Calculated properties

Ta/V(110), single adatom at a close-packed step was studied in r2SCAN+rVV10 (remark: this method missed its lab check on barriers; the adatom is metastable, as it's lower once it enters or rearranges the surface), where its step-descent barrier by hopping, from the upper step edge equals 2.054 eV and its exchange barrier for interlayer transport down the step, measured from the upper-edge site equals 0.236 eV.